DFT-HSE06 run on undercoordinated Si atom with one dangling bond and one bond each to Ge, O and Si in the vicinity of the interface of SiO2 with strained Si0.5Ge0.5(001) lattice-matched to Si, 0.7 Å from interface 2 on the Si0.5Ge0.5 side (remark: one site in one model; one charge is only metastable; this method failed its lab check on Si and SiC) finished: transition level above valence band of Si0.5Ge0.5 (0/-1) = 0.86 eV, transition level below conduction band of Si0.5Ge0.5 (0/-1) = -0.12 eV, transition level above valence band of amorphous SiO2 (0/-1) = 5.54 eV, transition level below conduction band of amorphous SiO2 (0/-1) = 1.93 eV